Calculations on oxygen vacancy near the interface of germanium (001) with HfO₂ (4.4 Å deep in a-HfO₂ on the lower Ge(001) face, interface 2, 3 Hf neighbours) with HSE06 hybrid DFT (remark: one site in one model; shallow levels aren't counted; a lower structure may be missing) yield a charge state of lowest formation energy over the whole Ge band gap of 2 e.